DFT results

With r2SCAN+rVV10, we obtain for a surface Ru atom (bonded to O and 9 Ru, and to O of the adsorbate; 1.1 Å below the adsorbate-free surface's top heavy atom) beside intact adsorbed 2,2,6,6-tetramethyl-3,5-heptanedione (enol) on 0.25 ML O(hcp)/Ru(0001)-(2×2) (coverage 0.57 per nm²) a length of the Ru–O bond of 2.03 Å, a shortest Ru–Ru bond of 2.56 Å, a maximum bond distance r_max(Ru–Ru) of 2.89 Å and a surface–adsorbate Ru–O bond length of 2.48 Å.